Computed values

SrNiF₅ [C2/c] by r2SCAN+U → magnetic moment 0.00 μB per atom